Simulation summary

Q: What does RPBE//rev-vdW-DF2 give for breakdown of CHCCHCCHCO already adsorbed on ruthenium (0001) into CHCCHCCH* and CO*?
A: The activation energy (Ea) relative to the adsorbed reactant state is 0.70 eV.

Task: estimate the HSE06 result for w-AlN:Sc with Sc at 16.7% of cation sites (zero external stress, random alloy modelled by one Al40Sc8N48 SQS).
Answer: open-circuit longitudinal sound velocity along the c axis 9.86 km/s

Q: What does HSE06 give for Ru at an interstitial site in B-Nb2O5 (No. 15) (remark: a lower state may be missing; a charge may not be stable; a further charge may be stable; the carriers may be the host's own; this method missed its lab check)?
A: The max. stable charge state q is 6 e.

Q: What does rev-vdW-DF2 give for breakdown of Mo(CH3)Cl3 already adsorbed on molybdenum (110) into MoCl3* and CH3* (remark: further bonds break past the saddle)?
A: The Mo–C distance in the transition state, breaking bond is 2.33 Å, the ν‡ (magnitude of the imaginary frequency, fixed slab) is 75 1/cm, the transition-state net Bader charge of the adsorbate is -1.51 e and the zero-point energy correction to the forward activation energy is -0.03 eV.

Q: What does r2SCAN+rVV10 give for the reaction Ta(NtBu)(NMe2)3 → TaC10H27N4* (in which the surface's N-Si bond parts; Ta(NtBu)(NMe2)3 = (tert-butylimido)tris(dimethylamido)tantalum) on a-Si3N4 surface bearing 4.3 NH2 groups and 4.3 NH groups per nm² (supercell area of 1.16 nm²) (remark: one patch of a glass that a learned potential made; the slab has a lower form)?
A: The N–Si separation at the saddle point for the bond that forms is 2.50 Å, the dTS(N–Si) of the bond cleaved in the reaction is 2.16 Å and the TS imaginary frequency (lower bound) is 171 1/cm.

Task: estimate the PBEsol result for Hf0.5Zr0.5O2:Gd (Pca2₁, 6.25% cation-site substitution, 1.56% of O sites vacant for charge balance) (polar-phase (001) in-plane lattice, ε∥ = -1%, this phase in its lowest-energy epitaxial orientation, single quasirandom Hf15Zr15Gd2O63 supercell) (remark: not checked against measurements; 4f levels left out).
Answer: calculated band gap (counting any defect levels) 3.4 eV

Task: estimate the PBE0-D3(BJ)/SMD//B3LYP-D4 result for the cleavage of the Si–O bond by HF in water for the Si(OH)3-OSiF3 cluster model of SiO2 (3 additional explicit H₂O, etchant at 1 mol L⁻¹, associative reaction path) (remark: this method missed its lab check).
Answer: relative Gibbs energy of the pre-reactive complex (25 °C, separated reactants as zero) 14.1 kJ/mol, ΔG‡(TS1) relative to separated reactants (Si–F formation + 2 H transfers, 25 °C) 41.9 kJ/mol, ΔG(INT) vs. separated reactants (adduct, 25 °C) 21.9 kJ/mol, G_rel of transition state 2 (H transfer and Si–O bond rupture, 25 °C, zero at the isolated reactants) 44.5 kJ/mol and G_rel of the product complex (25 °C, reference: infinitely separated reactants) 2.0 kJ/mol

Task: estimate the rev-vdW-DF2 result for the reaction Ni(Cp)* + H* → Ni* + CpH* on Ni(111) (remark: this method puts whole depositions too far uphill).
Answer: energy of reaction with all species adsorbed separately 0.79 eV

Q: What does rev-vdW-DF2 give for the reaction cyclo[CH2CH2CHCHCH]* → CpH* + H* on Mo/N-terminated β-Mo2N(001) (remark: this method missed its lab check)?
A: The activation energy (Ea) relative to the adsorbed reactant state is 0.38 eV.

Task: estimate the DD-RSH-CAM result for interstitial Cl in cubic BAs (F-43m).
Answer: nearest-neighbor Cl-B distance (charge state +1) 1.72 Å, nearest-neighbor Cl-B distance (charge state 0) 1.80 Å and nearest-neighbor Cl-B distance (charge state -1) 1.79 Å

Q: What does rev-vdW-DF2 give for gaseous Sn(hmds)(C7H11N2) (C7H11N2 has SMILES CN(C)Cc1ccc[n-]1) (from the crystal with space group P21/c, 4 formula units per primitive cell)?
A: The dipole moment is 4.16 D and the mean Sn–N bond distance is 2.256 Å.

Q: What does r²SCAN give for the complex formed by Cl on the C site and F at an interstitial site in 4H-SiC (No. 186) (4H, q = +2, C site (4 × Si at 1.89 Å)) (remark: such values missed their lab check; the frozen core may make Si's shifts 10 to 20% too large)?
A: The initial-state Si 2p core-level binding-energy shift relative to the perfect crystal, averaged over 2 atoms 1.9 Å from the defect center is 1.86 eV, the initial-state Si 2p core-level binding-energy shift relative to the perfect crystal (single atom 2.8 Å from the defect center, lower value of the 2 inequivalent sites at that distance) is 1.06 eV, the initial-state Si 2p core-level binding energy shift relative to the pristine crystal for an atom 2.8 Å from the defect center (higher value of 2 inequivalent site types at that distance) is 1.61 eV, the initial-state Si 2p BE shift vs. pristine bulk (one atom, 2.9 Å from defect center) is 1.69 eV, the initial-state Si 2p BE shift vs. pristine bulk (one atom, 3.0 Å from defect center) is 0.81 eV and the initial-state Si 2p BE shift vs. pristine bulk (one atom, 3.8 Å from defect center) is 0.63 eV.

Q: What does r2SCAN+rVV10 give for an unsupported 5-cation-layer Hf0.5Zr0.5O2 (001) slab cleaved from the centrosymmetric orthorhombic Pbcn phase (indices defined for lattice constants 5.0, 5.7, 5.2 Å, hafnium and zirconium occupying alternate planes, nothing adsorbed) (remark: not checked against measurements; the k-mesh can miss a band edge)?
A: The mean electron affinity χ of the two faces, referenced to the bulk conduction band minimum is 2.39 eV.

Task: estimate the PBEsol on r2SCAN geometries result for Cu diffusing interstitially in tetragonal Ta4N5 (No. 87) (remark: not checked against measurements; a lower path may be missing).
Answer: activation energy for migration in the [001] direction 4.69 eV, upper-bound activation energy for migration in three dimensions 5.05 eV and highest saddle-point energy along the Cu diffusion path relative to bulk Cu 7.10 eV

Q: What does B2GP-PLYP-D3(BJ)//ωB97X-D3(BJ) give for gaseous AlMe2(nPr) (name: dimethyl(propyl)aluminium)?
A: The vertical ionisation energy (VIE) is 9.15 eV and the adiabatic IE is 8.24 eV.

Task: estimate the scalar-relativistic r2SCAN result for the C–Co pair (neutral atoms, isolated) (lowest-energy state found, separate α and β spatial orbitals).
Answer: net unpaired electron count at an internuclear distance of 0.1 Å 3, net unpaired electron count at an internuclear distance of 0.125 Å 3, net unpaired electron count at an internuclear distance of 0.15 Å 3, net unpaired electron count at an internuclear distance of 0.2 Å 3, net unpaired electron count at an internuclear distance of 0.25 Å 1 and net unpaired electron count at an internuclear distance of 0.3 Å 1

Q: What does ωB97M-V//ωB97X-D3(BJ) give for the gas-phase dissociative electron attachment e⁻ + RhCp(NCMe) → RhCp⁻ + MeCN (NCMe: acetonitrile) (remark: not checked against measurements)?
A: The 0 K thermochemical threshold energy is 0.47 eV.

Q: What does HSE06 give for the complex formed by Ge on the Al site and H at an interstitial site in α-Al2O3 (No. 167) (charge -1, spin 1/2, about C3 symmetry, nucleus: O with 4 Al at 1.88 to 1.99 Å and 1 H at 2.05 Å, 3.1 Å from the atom with the most spin, mean of 3 alike)?
A: The isotropic part of the ¹⁷O hyperfine tensor is -6.62 MHz, the axial component of the ¹⁷O hyperfine tensor, (A∥ − A_iso)/2 is -1.57 MHz, the eQV_zz/h at the ¹⁷O nucleus is 2.70 MHz, the η is 0.40, the ∫(ρ↑ − ρ↓) dV over the atom's Voronoi cell is 0.008 electrons and the l = 0 projected spin population in the atom's PAW sphere is 0.001 electrons.

Task: estimate the PBE0-D3(BJ) result for the gas-phase reaction BH3 + HF → BH2F + H2 (remark: not checked against measurements; the barrier from the reactants' complex may be much higher).
Answer: ΔH‡ (298 K), one step, relative to separated reactants 21.5 kJ/mol and S(TS) − ΣS(separated reactants) at 298 K and 1 bar, one step -123 J/(mol K)

Task: estimate the r²SCAN result for a Zn atom (bonded to 3 O; 3.09 Å from the defect) at an O vacancy holding one H (charge -1; as H on metal; the missing O was bonded to 1 In, 1 Ga and 2 Zn; nearest metals Zn at 2.1 Å, In at 2.3 Å, Zn at 2.3 Å, Ga at 2.5 Å and Ga at 3.4 Å) in amorphous oxide with a metal composition of In:Ga:Zn = 1:1:2 (remark: not checked against measurements; a learned potential made the glass; metals trap two of the electrons, and in HSE06 such forms are almost never as stable as charge +1; includes a lasting rearrangement of the glass; without the cell's charged background, about 0.2 eV higher per unit of positive charge; with the core hole its sign may differ).
Answer: initial-state zinc 1s core-electron binding energy minus its mean value in the film without defects 0.57 eV and Zn 1s BE shift (initial state only, same atom, defective minus pristine) -0.29 eV

Task: estimate the ωB97M(2)//PBE0-D3(BJ) result for the gas-phase reaction Hf(CH2SiMe3)(NMe2)3 → Hf(NMe2)3 + CH2SiMe3 (remark: not checked against measurements).
Answer: ΔH_diss(298 K) of the bond 353.6 kJ/mol

Q: What does ωB97M-V/C-PCM//B3LYP-D4 give for the aqueous cleavage of the Si-Si bond of Si(SiH3)(PH2)(OH)-SiH3 (a cluster model of silicon with phosphorus) by HF2⁻ (3 additional explicit H₂O, etchant at 1 mol L⁻¹, associative reaction path) (remark: this method missed its lab check)?
A: The relative Gibbs energy of the pre-reactive complex (25 °C, separated reactants as zero) is 23.4 kJ/mol, the ΔG‡(TS1) relative to separated reactants (Si–F formation + 2 H transfers, 25 °C) is 49.7 kJ/mol, the ΔG(INT) vs. separated reactants (adduct, 25 °C) is 37.6 kJ/mol, the relative Gibbs energy of TS2 at 25 °C (Si-Si bond cleavage and 3 H transfers, separated reactants = 0) is 73.3 kJ/mol and the G_rel of the product complex (25 °C, reference: infinitely separated reactants) is -97.5 kJ/mol.

Q: What does a collision-limit estimate on PBE0-D3(BJ) give for the gas-phase reaction Ir(iPr-amd)3 → Ir(iPr-amd)2 + iPr-amd (iPr-amd: N,N'-diisopropylacetamidinato) (remark: not checked against measurements)?
A: The upper-bound log10 k(p→∞) at 200 °C, with k in s⁻¹ is -9.1, the upper-bound log10 k(p→∞) at 300 °C, with k in s⁻¹ is -3.5 and the upper-bound log10 k(p→∞) at 400 °C, with k in s⁻¹ is 0.5.

Task: estimate the r²SCAN result for orthorhombic BaRu3Sn6 (No. 63) (cell edges c, a, b in order of increasing length).
Answer: cell length a 8.139 Å, b 26.328 Å and length of lattice vector c 4.468 Å